{"compound": "HF on the clean C(100) (2×1) surface, dimers symmetric", "system": "associative (non-dissociative) adsorption at 0.99 nm⁻²", "method": "r2SCAN+rVV10", "remark": "a lower magnetic state wasn't used", "shortest nonbonded distance from adsorbate H to surface C [Å]": 2.09, "largest change in F-H bond length on adsorption [Å]": 0.013}